According to HISS, an atomically thin sheet of GaTe (space group R-3m, No. 166) (thickness of 3 layers) (remark: doubtful: this k-mesh is coarse for a metal) has an electron affinity of 3.86 eV.
At the rSCAN level, the (11-20) surface plane of GaAlN2 (space group P3m1, No. 156) (7.9 Å thick film) shows an electron affinity of 3.42 eV.
According to r²SCAN+D3(BJ), an atomically thin sheet of Sn2HfS3Se3 (space group R3, No. 146) (thickness of 3 layers) (remark: doubtful) has an electron affinity of 5.59 eV.
At the r²SCAN level, the (10-10) surface of Cd5ZnS2Se4 (space group P31m) (12.6 Å film) shows an electron affinity of 4.19 eV.
At the HSE level, neutral antisite zinc on the bromine sublattice in a sheet of ZnBr2 (36 atoms/cell) (remark: doubtful) shows an electron affinity of 4.15 eV.
According to GGA-PBEsol, the (001) surface of Sr2SnS3 (space group C2/c) (15.9 Å film) has an electron affinity of 1.84 eV.
At the vdW-DF2 level, the (11-20) surface plane of Bi2ZnO6 (space group P-31m, No. 162) (10.9 Å thick film) shows an electron affinity of 7.44 eV.
At the HSE level, the (100) surface of TlGaSe2 (space group I4/mcm) (8.0 Å film) shows an electron affinity of 4.85 eV.
At the TM level, the (100) surface plane of SnCs2Cl2At2 (space group I4/mmm, No. 139) (5.6 Å thick film) shows an electron affinity of 2.39 eV.
According to HSE, the (100) surface of CsCu2Cl2I (space group P21/m) (21.2 Å film) has an electron affinity of 1.94 eV.
According to TASK, a sheet of ThNI has an electron affinity of 2.45 eV.
According to r²SCAN+D3(BJ)-ATM, the (11-20) surface plane of TlRbS (space group P3m1, No. 156) (4.3 Å thick film) has an electron affinity of 1.57 eV.
At the MS2 level, the (010) surface plane of MoNaO3F (space group P2_1/m, No. 11) (3.7 Å thick film) shows an electron affinity of 4.18 eV.
At the r²SCAN+D3(BJ) level, the (110) surface of LiBaGaP2 (space group C2/m) (7.6 Å film) shows an electron affinity of 2.72 eV.
At the r²SCAN level, the (100) surface plane of In2ScYN4 (space group I-4m2, No. 119) (7.1 Å thick film) shows an electron affinity of 2.93 eV.
At the mTASK level, the (11-20) surface plane of Al2In2NP3 (space group P3m1, No. 156) (9.6 Å thick film) shows an electron affinity of 3.56 eV.
According to r²SCAN+rVV10, a sheet of Ge2SnF8 (space group C2/m) (3 layers) has an electron affinity of 3.42 eV.
At the r²SCAN level, the (010) surface plane of WSrO4 (space group P2/c, No. 13) (11.6 Å thick film) shows an electron affinity of 2.89 eV.
According to PBEsol+D3(BJ), the (010) surface of CdHg2S2Se (space group Cmc21) (3.6 Å film) has an electron affinity of 3.80 eV.
According to HISS, the (001) surface plane of FeTlBr4 (space group Pnna, No. 52) (10.1 Å thick film) (remark: not the ground state) has an electron affinity of 4.68 eV.
At the HSE06+D3 level, an atomically thin sheet of PtOF2 (space group Pca2_1, No. 29) (layer number N = 1) shows an electron affinity of 8.05 eV.
According to r²SCAN, an atomically thin sheet of CoAsO4 (space group C2/m, No. 12) (thickness of 2 layers) has an electron affinity of 5.84 eV.
According to SOGGA, the (110) surface plane of orthorhombic CdCu2GeSe4 (10.4 Å thick film) has an electron affinity of 4.06 eV.
According to GGA-PBEsol, the (100) surface plane of LaMgNO (space group Pca2_1, No. 29) (5.7 Å thick film) has an electron affinity of 1.74 eV.
According to HSE06+D3, an atomically thin sheet of GaInSTe (space group R3m, No. 160) (thickness of 2 layers) (remark: doubtful) has an electron affinity of 4.65 eV.
At the LDA level, the (100) surface plane of Pb5Se2Te3 (space group Immm, No. 71) (6.7 Å thick film) (remark: doubtful: the cells may differ in a second way, such as a distortion that only some of them made, so their differences needn't come from the stated change) shows an electron affinity of 4.48 eV.
At the r²SCAN level, the (110) surface plane of galena (PbS) (space group Fm-3m, No. 225) (8.3 Å thick film) shows an electron affinity of 3.12 eV. Experiment gives PbS (Fm-3m) an electron affinity of 4.6 eV (300 K).
At the r²SCAN+rVV10 level, an atomically thin sheet of SnPbS2 (space group P2_1/c, No. 14) (thickness of 2 layers) shows an electron affinity of 2.98 eV.
At the HSE level, a neutral missing iodine atom (next to 1 Mg and 2 V) in a sheet of VMgI4 (36 atoms/cell) shows an electron affinity of 2.90 eV.
At the r²SCAN level, the (11-20) surface plane of VO (space group R-3m, No. 166) (5.3 Å thick film) (remark: doubtful) shows an electron affinity of 2.73 eV.
At the HISS level, the (010) surface plane of LaO2 (space group Amm2, No. 38) (3.7 Å thick film) shows an electron affinity of 0.88 eV.
According to HSE06+D3(BJ), an atomically thin sheet of InGeS3 (space group C2/m, No. 12) (layer number N = 1) has an electron affinity of 4.40 eV.